{"formula": "gaseous Ga(OMe)⁺", "case": "doublet, cation of: methoxogallium", "xc": "ωB97X-D3(BJ)", "gallium–oxygen distance [Å]": 2.264}
{"formula": "the second transition state in the aqueous cleavage of the Ga-O bond of Ga(OH)2(H2O)-OGa(OH)2(H2O) (a cluster model of Ga2O3) by H2SO4", "case": "3 further explicit waters, etchant at 1 mol/L, its parts already together, a path on which the metal first binds the new group; at this point: Ga-O breaks", "xc": "B3LYP-D4/C-PCM", "r(Ga–O_leaving) [Å]": 2.992, "absolute value of the imaginary frequency [cm-1]": 69}
{"formula": "gaseous Ga(OAc)3", "xc": "PBE0-D3(BJ)", "Ga-O bond length (central atom to ligand) [Å]": 2.004, "q_IAO of the central Ga [e]": 1.26, "QTAIM charge on the central Ga [e]": 2.00}
{"formula": "aqueous Ga–O cleavage intermediate of Ga(OH)F(H₂O)-OGa(OH)₂(H₂O) (cluster model for Ga₂O₃) with F⁻ as the attacking species", "case": "3 further explicit waters, etchant at 1 mol/L, a path on which the metal first binds the new group; at this point: with the bond whole and a new group other than water on the metal", "xc": "B3LYP-D4/C-PCM", "r(Ga–O_leaving) [Å]": 1.918}
{"formula": "third transition state in the aqueous cleavage of the Ga-O bond of Ga(OH)2(H2O)-OGa(OH)2(H2O) (a cluster model of Ga2O3) by HO2⁻ (keeping its O-O bond)", "case": "3 further explicit waters, etchant at 1 mol/L, a path on which the metal first binds the new group; at this point: 2 H transfers", "xc": "B3LYP-D4/C-PCM", "r(Ga–O_leaving) [Å]": 1.848, "absolute value of the imaginary frequency [cm-1]": 804}
{"formula": "intermediate (IM) on the aqueous-phase pathway for Ga–O bond breaking by HBr in the Ga(OH)₂(H₂O)-OGa(OH)₂(H₂O) cluster model of Ga₂O₃", "case": "3 further explicit waters, etchant at 1 mol/L, its parts already together, a path on which the metal first binds the new group; at this point: with the bond whole and a new group other than water on the metal", "xc": "B3LYP-D4/C-PCM", "r(Ga–O_leaving) [Å]": 1.903, "Ga–Br bond distance (new bond) [Å]": 2.372, "angle of the new bond relative to the bond to the leaving group [degrees]": 106}
{"formula": "intermediate in the aqueous cleavage of the Ga-O bond of Ga(OH)2(H2O)-OZn(OH)(H2O)2 (a cluster model of an oxide of In, Ga, Zn or Sn, such as IGZO or ITO) by HCl", "case": "3 further explicit waters, etchant at 1 mol/L, its parts already together, a path on which the metal first binds the new group; at this point: with the bond whole and a new group other than water on the metal", "xc": "B3LYP-D4/C-PCM", "r(Ga–O_leaving) [Å]": 1.876, "Ga–Cl bond distance (new bond) [Å]": 2.221, "angle of the new bond relative to the bond to the leaving group [degrees]": 110}
{"formula": "first intermediate in the aqueous cleavage of the Ga-O bond of [Ga(OH)3-OSi(OH)3]⁻ (a cluster model of a silicate of Ga) by HF", "case": "3 further explicit waters, etchant at 1 mol/L, a path on which the metal first binds the new group; at this point: with the bond whole and a new group other than water on the metal", "xc": "B3LYP-D4/C-PCM", "r(Ga–O_leaving) [Å]": 1.837, "Ga–F bond distance (new bond) [Å]": 1.832, "angle of the new bond relative to the bond to the leaving group [degrees]": 107}
{"formula": "the second intermediate in the aqueous cleavage of the Ga-O bond of [Ga(OH)3-OSi(OH)3]⁻ (a cluster model of a silicate of Ga) by HF2⁻", "case": "3 further explicit waters, etchant at 1 mol/L, a path on which the metal first binds the new group; at this point: with the bond whole and a new group other than water on the metal", "xc": "B3LYP-D4/C-PCM", "remark": "continuum solvation is poor at so high a charge", "r(Ga–O_leaving) [Å]": 1.904}
{"formula": "the second intermediate in the aqueous cleavage of the Ga-O bond of Ga(OH)2(H2O)-OSi(OH)3 (a cluster model of a silicate of Ga) by HF with H3O⁺", "case": "3 further explicit waters, etchant at 1 mol/L, its parts already together, a path on which the metal first binds the new group; at this point: with the bond whole and a new group other than water on the metal", "xc": "B3LYP-D4/C-PCM", "r(Ga–O_leaving) [Å]": 2.107, "Ga–F bond distance (new bond) [Å]": 1.855, "angle of the new bond relative to the bond to the leaving group [degrees]": 170}
{"formula": "the transition state in the aqueous cleavage of the Ga-O bond of Ga(OH)F(H2O)-OGa(OH)2(H2O) (a cluster model of Ga2O3) by water", "case": "3 further explicit waters, in pure water, hydrolysis; at this point: Ga-O breaks", "xc": "B3LYP-D4/C-PCM", "r(Ga–O_leaving) [Å]": 2.827, "absolute value of the imaginary frequency [cm-1]": 80}
{"formula": "second intermediate in the aqueous cleavage of the Ga-O bond of Ga(OH)2(H2O)-OIn(OH)2(H2O) (a cluster model of an oxide of In, Ga, Zn or Sn, such as IGZO or ITO) by HF2⁻", "case": "3 further explicit waters, etchant at 1 mol/L, a path on which the metal first binds the new group; at this point: with the bond whole and a new group other than water on the metal", "xc": "B3LYP-D4/C-PCM", "r(Ga–O_leaving) [Å]": 1.943}
{"formula": "gaseous Ga(OMe)", "case": "name: methoxogallium", "xc": "ωB97X-D3(BJ)", "gallium–oxygen distance [Å]": 1.792}
{"formula": "intermediate (IM) on the aqueous-phase pathway for Ga–O bond breaking by H₂SO₄ in the Ga(OH)₂(H₂O)-OGa(OH)₂(H₂O) cluster model of Ga₂O₃", "case": "3 further explicit waters, etchant at 1 mol/L, its parts already together, a path on which the metal first binds the new group; at this point: with the bond whole and a new group other than water on the metal", "xc": "B3LYP-D4/C-PCM", "r(Ga–O_leaving) [Å]": 1.910}
{"formula": "second transition state of Ga-O bond rupture in the wet etching of Ga₂O₃ by aqueous HF₂⁻ (cluster model GaF₂(H₂O)-OGa(OH)₂(H₂O))", "case": "3 further explicit waters, etchant at 1 mol/L, a path on which the metal first binds the new group; at this point: Ga-F forms", "xc": "B3LYP-D4/C-PCM", "r(Ga–O_leaving) [Å]": 1.939, "absolute value of the imaginary frequency [cm-1]": 45, "d(Ga–F) of the forming bond [Å]": 3.348, "∠(forming bond, bond to LG) [degrees]": 71}
{"formula": "the second transition state in the aqueous cleavage of the Ga-O bond of Ga(OH)2(H2O)-OSi(OH)3 (a cluster model of a silicate of Ga) by HF2⁻", "case": "3 further explicit waters, etchant at 1 mol/L, a path on which the metal first binds the new group; at this point: Ga-F forms", "xc": "B3LYP-D4/C-PCM", "r(Ga–O_leaving) [Å]": 1.843, "absolute value of the imaginary frequency [cm-1]": 99, "d(Ga–F) of the forming bond [Å]": 2.761, "∠(forming bond, bond to LG) [degrees]": 85}
{"formula": "second transition state in the aqueous cleavage of the Ga-O bond of Ga(OH)2(H2O)-OSn(OH)3 (a cluster model of an oxide of In, Ga, Zn or Sn, such as IGZO or ITO) by HCl", "case": "3 further explicit waters, etchant at 1 mol/L, its parts already together, a path on which the metal first binds the new group; at this point: Ga-O breaks", "xc": "B3LYP-D4/C-PCM", "remark": "the vibrations don't confirm a saddle", "r(Ga–O_leaving) [Å]": 2.923, "absolute value of the imaginary frequency [cm-1]": 28}
{"formula": "gaseous GaOBr⁺", "case": "doublet, cation of: bromooxogallium", "xc": "ωB97X-D3(BJ)", "gallium–oxygen distance [Å]": 1.757, "gallium–bromine distance [Å]": 2.149, "angle Br-Ga-O [degrees]": 180}
{"formula": "second transition state in the aqueous cleavage of the Ga-O bond of Ga(OH)2(H2O)-OZn(OH)(H2O)2 (a cluster model of an oxide of In, Ga, Zn or Sn, such as IGZO or ITO) by F⁻", "case": "3 further explicit waters, etchant at 1 mol/L, a path on which the metal first binds the new group; at this point: Ga-O breaks", "xc": "B3LYP-D4/C-PCM", "r(Ga–O_leaving) [Å]": 2.906, "absolute value of the imaginary frequency [cm-1]": 94}
{"formula": "gaseous Ga(OAc)", "xc": "PBE0-D3(BJ)", "Ga-O bond length (central atom to ligand) [Å]": 2.127, "q_IAO of the central Ga [e]": 0.51, "QTAIM charge on the central Ga [e]": 0.75}
{"formula": "aqueous [Ga(H2O)5-OH2]³⁺", "case": "reactant, before attack at the bond written as a dash", "xc": "B3LYP-D4/C-PCM", "remark": "continuum solvation is poor at so high a charge", "r(Ga–O_leaving) [Å]": 1.993}
{"formula": "transition state 1 in the aqueous-phase Ga–O scission of the Ga₂O₃ model cluster Ga(OH)F(H₂O)-OGa(OH)₂(H₂O) by HF", "case": "3 further explicit waters, etchant at 1 mol/L, a path on which the metal first binds the new group; at this point: Ga-F forms and 2 H transfers", "xc": "B3LYP-D4/C-PCM", "r(Ga–O_leaving) [Å]": 1.913, "absolute value of the imaginary frequency [cm-1]": 111, "d(Ga–F) of the forming bond [Å]": 2.423, "∠(forming bond, bond to LG) [degrees]": 83}
{"formula": "second transition state in the aqueous cleavage of the Ga-O bond of Ga(OH)2(H2O)-OSi(OH)3 (a cluster model of a silicate of Ga) by HCl", "case": "3 further explicit waters, etchant at 1 mol/L, its parts already together, a path on which the metal first binds the new group; at this point: H transfer", "xc": "B3LYP-D4/C-PCM", "r(Ga–O_leaving) [Å]": 1.914, "absolute value of the imaginary frequency [cm-1]": 542}
{"formula": "second transition state for Ga–O bond cleavage in Ga(OH)F(H₂O)-OGa(OH)₂(H₂O) (Ga₂O₃ cluster model) by HF in aqueous solution", "case": "3 further explicit waters, etchant at 1 mol/L, a path on which the metal first binds the new group; at this point: Ga-O breaks", "xc": "B3LYP-D4/C-PCM", "r(Ga–O_leaving) [Å]": 2.881, "absolute value of the imaginary frequency [cm-1]": 123}
{"formula": "Ga(OH)F(H₂O)–OGa(OH)₂(H₂O) in an aqueous environment", "case": "before any attack on the bond shown by the dash, its lowest tautomer has a proton moved", "xc": "B3LYP-D4/C-PCM", "r(Ga–O_leaving) [Å]": 1.920}
{"formula": "first transition state in the aqueous cleavage of the Ga-O bond of Ga(OH)2(H2O)-OIn(OH)2(H2O) (a cluster model of an oxide of In, Ga, Zn or Sn, such as IGZO or ITO) by F⁻", "case": "3 further explicit waters, etchant at 1 mol/L, a path on which the metal first binds the new group; at this point: Ga-F forms", "xc": "B3LYP-D4/C-PCM", "r(Ga–O_leaving) [Å]": 1.922, "absolute value of the imaginary frequency [cm-1]": 83, "d(Ga–F) of the forming bond [Å]": 2.617, "∠(forming bond, bond to LG) [degrees]": 79}
{"formula": "second transition state of Ga-O bond rupture in the wet etching of Ga₂O₃ by aqueous HF₂⁻ (cluster model Ga(OH)₂(H₂O)-OGa(OH)₂(H₂O))", "case": "3 further explicit waters, etchant at 1 mol/L, a path on which the metal first binds the new group; at this point: Ga-F forms and H transfer", "xc": "B3LYP-D4/C-PCM", "r(Ga–O_leaving) [Å]": 1.903, "absolute value of the imaginary frequency [cm-1]": 118, "d(Ga–F) of the forming bond [Å]": 2.760, "∠(forming bond, bond to LG) [degrees]": 83}
{"formula": "third intermediate in the aqueous cleavage of the Ga-O bond of Ga(OH)2(H2O)-OZn(OH)(H2O)2 (a cluster model of an oxide of In, Ga, Zn or Sn, such as IGZO or ITO) by oxalic acid", "case": "3 further explicit waters, etchant at 1 mol/L, a path on which the metal first binds the new group; at this point: with the bond whole and a new group other than water on the metal", "xc": "B3LYP-D4/C-PCM", "r(Ga–O_leaving) [Å]": 2.135}
{"formula": "intermediate in the aqueous cleavage of the Ga-O bond of Ga(OH)2(H2O)-OSn(OH)3 (a cluster model of an oxide of In, Ga, Zn or Sn, such as IGZO or ITO) by H3PO4", "case": "3 further explicit waters, etchant at 1 mol/L, a path on which the metal first binds the new group; at this point: with the bond whole and a new group other than water on the metal", "xc": "B3LYP-D4/C-PCM", "r(Ga–O_leaving) [Å]": 1.934}
{"formula": "transition state 1 in the aqueous-phase Ga–O scission of the Ga₂O₃ model cluster Ga(OH)F(H₂O)-OGa(OH)₂(H₂O) by H₃PO₄", "case": "3 further explicit waters, etchant at 1 mol/L, a path on which the metal first binds the new group; at this point: Ga-O forms and H transfer", "xc": "B3LYP-D4/C-PCM", "r(Ga–O_leaving) [Å]": 1.897, "absolute value of the imaginary frequency [cm-1]": 74, "d(Ga–O) of the forming bond [Å]": 2.708, "∠(forming bond, bond to LG) [degrees]": 80}
{"formula": "TS1 for Ga-O cleavage of Ga(OH)₂(H₂O)-OGa(OH)₂(H₂O) (Ga₂O₃ cluster model) by aqueous Cl⁻", "case": "3 further explicit waters, etchant at 1 mol/L, a path on which the metal first binds the new group; at this point: Ga-Cl forms and H transfer", "xc": "B3LYP-D4/C-PCM", "r(Ga–O_leaving) [Å]": 1.950, "absolute value of the imaginary frequency [cm-1]": 144, "d(Ga–Cl) of the forming bond [Å]": 2.692, "∠(forming bond, bond to LG) [degrees]": 80}
{"formula": "gaseous Ga(OEt)", "case": "name: ethoxogallium", "xc": "ωB97X-D3(BJ)", "gallium–oxygen distance [Å]": 1.798}